DFT results

alpha-Al2O3 [R-3c, no. 167], substitutional Y on the Al site adjacent to substitutional Y on the Al site, charge +2, spin 1, about C1 symmetry, nucleus: Al with 6 O at 1.83 to 1.98 Å, 1.87 Å from the atom with the most spin by HSE06 (remark: the isotropic part lacks core polarization) -> ²⁷Al Fermi contact coupling A_iso -9.57 MHz, axial part b of the aluminum-27 hyperfine interaction (A∥ = A_iso + 2b) 0.44 MHz
AlN, substitutional Ti on the Al site adjacent to substitutional S on the N site, charge 0, spin 1, about C3v symmetry, nucleus: Al with 4 N at 1.89 to 1.93 Å, 4.35 Å from the atom with the most spin by DD-PBE0 on HSE06 geometries (remark: the isotropic part lacks core polarization) -> ²⁷Al Fermi contact coupling A_iso -2.23 MHz, axial part b of the aluminum-27 hyperfine interaction (A∥ = A_iso + 2b) -0.04 MHz